DFT results

ordered Hf0.2Ti0.8W [P4/mmm] by SevenNet-0 (machine-learned potential) -> ΔEf -0.2 eV/atom
intermetallic Y4CuZnGa2 [R-3m] by r²SCAN -> density of electronic states g(E) within roughly 0.2 eV on either side of the Fermi level 0.678 states/eV per atom
thallium copper tin selenide (Tl2Cu2SnSe4) [C2/m] by PBEsol -> density of electronic states g(E) within roughly 0.2 eV on either side of the Fermi level 0.294 states/eV per atom
AuCu2Ag [P4/mmm] by LDA -> stiffness matrix element C13 163.1 GPa, stiffness matrix element C33 185.9 GPa, stiffness matrix element C44 82.12 GPa, Hill-averaged Poisson ratio 0.382, isotropic aggregate VP 4.219 km s⁻¹, polycrystalline shear wave velocity 1.845 km s⁻¹